Calculated properties

1. Al6Ni6La in Immm, No. 71: r2SCAN Bader volume averaged over La sites 19.5 Å³, Bader volume averaged over Ni sites 16.7 Å³, Bader volume averaged over Al sites 10.0 Å³